Calculations on Sc3Nb3Rh4In6 (space group Amm2) with LDA yield a density of states within about 0.4 eV of the Fermi level of 0.621 states/eV per atom. Calculations on AlHfZr$_4$N$_6$ (space group C2/m, #12) with r²SCAN yield a density of states within about 0.4 eV of the Fermi level of 0.254 states/eV per atom.